Simulation summary

bare anatase-phase TiO2 (101) substrate, surface Ti atom (bonded to 5 O, and to N of the adsorbate; 0.7 Å below the adsorbate-free surface's top heavy atom) beside intact adsorbed NH3, coverage 0.86 per nm² by HSE06 ΔSCF on r2SCAN+rVV10 geometries (remark: its calibration, in a metal, may not carry over; less sure for a transition metal in a compound) -> Ti 2p3/2 core-level binding energy (CLBE, from the surface's pre-adsorption vacuum level, aligned to one measured peak) 463.69 eV
clean (001) face of TiSi2 in the C54 structure, surface Ti atom (bonded to H and 8 Si; 0.1 Å below the adsorbate-free surface's top heavy atom) beside reacted AlHMe2 (split into C2H6Al (on Si and Ti) and H (on Si and Ti)), coverage 0.64 per nm² by PBEsol ΔSCF on r2SCAN+rVV10 geometries (remark: its lab check passed, but had no case like this; the thin slab distorts; the surface is metastable, as it has a lower form; its calibration, in a metal, may not carry over; other products may be lower) -> Ti 2p3/2 BE (vs. E_F, one-point calibration to experiment) 453.68 eV
bare Ti(0001), surface Ti atom (bonded to 9 Ti, and to O, F and C of the adsorbate; level with the adsorbate-free surface's top heavy atom) beside reacted hexafluoroacetylacetone (enol) (split into C5HF4O2 (on Ti), 2 × F (on Ti) and H (on Ti)), coverage 0.84 per nm² by r2SCAN ΔSCF on r2SCAN+rVV10 geometries (remark: its lab check passed, but had no case like this; other products may be lower) -> Ti 2p3/2 BE (vs. E_F, one-point calibration to experiment) 454.02 eV, titanium 2p3/2 core-electron binding energy shift (ΔCEBE) from the same level in the substrate 0.29 eV, initial-state Ti 2p3/2 chemical shift referenced to the substrate signal 0.44 eV, final-state term of ΔE_B(Ti 2p3/2) relative to the substrate peak -0.15 eV
clean TiN(100), surface Ti atom (bonded to 5 N, and to Ga of the adsorbate; 0.1 Å below the adsorbate-free surface's top heavy atom) beside the adsorbed product of the step GaEt3 → GaEt2* + Et*, coverage 0.86 per nm² by r2SCAN ΔSCF on r2SCAN+rVV10 geometries (remark: its lab check passed, but had no case like this; its calibration, in a metal, may not carry over; the product may have lower forms) -> Ti 2p3/2 BE (vs. E_F, one-point calibration to experiment) 454.63 eV
amorphous SiO2 between TiN(001) electrodes with 1.7 more O per nm², Ti atom (bonded to 6 N at 1.98 to 2.37 Å; bonded to the added N; in the electrode's outer plane) at N on O's site (1.9 Å into the amorphous SiO2 from the electrode's outer plane) in a stack by LAK ΔSCF on r2SCAN geometries (remark: atoms' shifts narrowly missed their lab check; one small model of the interface) -> Fermi-level-referenced Ti 2p3/2 binding energy (calibrated with one measured line) 455.26 eV, Ti 2p core-electron binding energy (CEBE) minus its mean inside the electrode without the defect 0.29 eV
hydroxylated monoclinic ZrO2(-111) surface (4.5 bridging OH/nm²), Ti atom (bonded to 4 N, and to O of the surface) of intact adsorbed Ti(NMe2)4, coverage 0.75 per nm² by r2SCAN ΔSCF on r2SCAN+rVV10 geometries (remark: its lab check passed, but had no case like this; its calibration, in a metal, may not carry over; a bond of the surface opens; less sure for a transition metal in a compound) -> Ti 2p3/2 core-level binding energy (CLBE, from the surface's pre-adsorption vacuum level, aligned to one measured peak) 460.90 eV
monoclinic HfO2(001) slab contacted on both sides by TiN(111), Ti atom (bonded to 4 N at 2.05 to 2.11 Å and 1 O at 2.23 Å; bonded to the added N; in the electrode's outer plane) at interstitial N (1.4 Å outside the electrode's outer plane) in a stack by LAK ΔSCF on r2SCAN geometries (remark: atoms' shifts narrowly missed their lab check; one small model of the interface) -> Fermi-level-referenced Ti 2p3/2 binding energy (calibrated with one measured line) 454.58 eV, Ti 2p core-electron binding energy (CEBE) minus its mean inside the electrode without the defect -0.51 eV
bare Ge(100), with buckled dimers (p(2×2)), Ti atom (bonded to 4 N, and to Ge of the surface) of intact adsorbed Ti(NMe2)4, coverage 0.78 per nm² by r2SCAN ΔSCF on r2SCAN+rVV10 geometries (remark: its lab check passed, but had no case like this; its calibration, in a metal, may not carry over; less sure, as electrons probably drifted into a level that the hole pulls down; less sure for a transition metal in a compound) -> Ti 2p3/2 core-level binding energy (CLBE, from the surface's pre-adsorption vacuum level, aligned to one measured peak) 460.54 eV
bare AlN(10-10), Ti atom (in Cl3Ti; bonded to 3 Cl, and to 2 N of the surface) of the adsorbed product of the step TiCl4 → TiCl3* + Cl*, coverage 1.08 per nm² by r2SCAN ΔSCF on r2SCAN+rVV10 geometries (remark: its lab check passed, but had no case like this; its calibration, in a metal, may not carry over; the product may have lower forms; less sure, as electrons probably drifted into a level that the hole pulls down; less sure for a transition metal in a compound) -> Ti 2p3/2 core-level binding energy (CLBE, from the surface's pre-adsorption vacuum level, aligned to one measured peak) 461.69 eV
TiN(111)–Hf0.5Zr0.5O2–TiN(111) sandwich structure with Hf0.5Zr0.5O2 in the orthorhombic phase, Ti atom (bonded to 3 N at 2.04 to 2.10 Å and 2 O at 2.12 to 2.19 Å; 3.8 Å from the defect's centre; in the electrode's outer plane that the polarization points towards) at Cl on O's site (1.6 Å into the orthorhombic Hf0.5Zr0.5O2 from the electrode's outer plane that the polarization points towards) in a stack by r2SCAN ΔSCF (remark: atoms' shifts narrowly missed their lab check; one small model of the interface; includes a wider rearrangement of the stack; atoms move off their sites; the stack's own moments are left out) -> Fermi-level-referenced Ti 2p3/2 binding energy (calibrated with one measured line) 454.83 eV, Ti 2p core-electron binding energy (CEBE) minus its mean inside the electrode without the defect -0.29 eV